First-principles data

Calculations on PbS2 in Fd-3m with DFT-r2SCAN yield a lowest optical phonon at the zone centre (negative if imaginary) of 32.80 cm⁻¹.